First-principles data

With PBEsol+D3, we obtain for Ca₃STe₂ (space group I4/mmm) a hole mass (harmonic mean over directions) of 0.332 m_e.
With r2SCAN, we obtain for rubidium zinc phosphide (Rb₄ZnP₂) (space group R3̄m) a hole mass (harmonic mean over directions) of 2.034 m_e.
With PBEsol, we obtain for CaCdHP (space group P6₃mc) a hole mass (harmonic mean over directions) of 0.556 m_e, a shear modulus (Hill average) of 37.59 GPa, a Young's modulus (Hill average) of 92.24 GPa, an elastic constant C11 of 115.9 GPa and an elastic constant C12 of 36.85 GPa.
With TASK, we obtain for AsISe (space group P2₁/m) (remark: doubtful) a hole mass (harmonic mean over directions) of 1.046 m_e.
With r²SCAN+D4, we obtain for AgCs₂LiO₄Th (space group Cm) (remark: doubtful) a hole mass (harmonic mean over directions) of 2.348 m_e.
Calculations on sodium copper carbide (NaCuC₂) (space group P4/mmm) with r2SCAN yield a hole mass (harmonic mean over directions) of 1.606 m_e.
With AM05, we obtain for Y2B2O4SeS (space group Cm) (remark: doubtful) a hole mass (harmonic mean over directions) of 0.795 m_e.
With r2SCAN, we obtain for BaP₂S₈Ti (space group P3̄) a hole mass (harmonic mean over directions) of 1.056 m_e.
Calculations on ordered Mg₀.₅Hg₀.₅O (space group R3̄m) with SCAN+rVV10 yield a hole mass (harmonic mean over directions) of 1.325 m_e.
Calculations on BaI₂O₄ (space group Ccce) with r²SCAN+D3(BJ)-ATM yield a hole mass (harmonic mean over directions) of 1.172 m_e and a highest zone-centre vibration of the computed cell of 734.9 cm⁻¹.
Calculations on CdHgSeTe (space group P-6m2) with r²SCAN+rVV10 yield a hole mass (harmonic mean over directions) of 0.229 m_e.
Calculations on rubidium lanthanum silver iodide (Rb₂LaAgI₆) (space group P3̄m1) with PBEsol yield a hole mass (harmonic mean over directions) of 0.998 m_e.
Calculations on LuO₄Sb (space group C2/c) with BEEF-vdW yield a hole mass (harmonic mean over directions) of 3.583 m_e.
Calculations on Cs4Li4Te3S (space group I4mm) with rMGGAC yield a hole mass (harmonic mean over directions) of 1.002 m_e.
With TASK, we obtain for HfTeH2 (space group I4mm) a hole mass (harmonic mean over directions) of 0.370 m_e.
Calculations on sodium silver zirconium selenide (NaAg₃ZrSe₄) (space group P4̄3m) with optB88-vdW yield a hole mass (harmonic mean over directions) of 0.641 m_e.
Calculations on CaPbSSe (space group R3m) with r2SCAN yield a hole mass (harmonic mean over directions) of 0.330 m_e.
Calculations on C₄CaN₄PbS₄ (space group C2) with r2SCAN (remark: doubtful) yield a hole mass (harmonic mean over directions) of 1.211 m_e.
With HSE06, we obtain for ordered Cd₂Ta₀.₅Nb₀.₅N₃ (space group C2) (remark: doubtful) a hole mass (harmonic mean over directions) of 1.277 m_e.
With TASK, we obtain for BiNa₃Sb₂Te₆ (space group C2/m) (remark: doubtful) a hole mass (harmonic mean over directions) of 0.585 m_e.
Calculations on ScGaAl2N4 (space group P2/m) with r2SCAN yield a hole mass (harmonic mean over directions) of 0.544 m_e.
With r²SCAN+rVV10, we obtain for hafnium tin selenide (HfSn₂Se₆) (space group C2/m) a hole mass (harmonic mean over directions) of 0.424 m_e.
With r2SCAN, we obtain for ordered NaRbS₀.₅Se₀.₅ (space group P4mm) (remark: doubtful) a hole mass (harmonic mean over directions) of 1.602 m_e.
Calculations on BeMg₃STe₃ (space group R3m) with PBEsol yield a hole mass (harmonic mean over directions) of 0.521 m_e, a shear modulus (Hill average) of 16.98 GPa, a Young's modulus (Hill average) of 45.34 GPa, an elastic constant C11 of 72.69 GPa and an elastic constant C12 of 38.02 GPa.